First-principles data

We ran PBEsol+DMFT on VNiSb (#194) and found that its largest lasting moment of a d shell in the paramagnet is 1.233 μB, its largest instantaneous moment of a d shell is 2.255 μB and its mass enhancement of the quasiparticles is 2.217.

When Co2S (#63) (P = 4 GPa) is calculated with PBEsol+DMFT, the largest lasting moment of a d shell in the paramagnet is 0.299 μB, the largest instantaneous moment of a d shell is 1.491 μB and the mass enhancement of the quasiparticles is 1.608.